DFT results

clean bixbyite Y₂O₃(111) surface, surface Y atom (bonded to 5 O, and to 2 O of the adsorbate; 1.1 Å below the adsorbate-free surface's top heavy atom) beside reacted hexafluoroacetylacetone (enol) (split into C5HF6O2 (on Y) and H (on O)), surface concentration Γ = 0.52 nm⁻²
functional: r2SCAN ΔSCF on r2SCAN+rVV10 geometries
remark: its lab check passed, but had no case like this; its calibration, in a metal, may not carry over; other products may be lower; less sure for a transition metal in a compound
Y 3d5/2 BE (vs. E_vac of the adsorbate-free surface, one-point calibration to experiment): 161.07 eV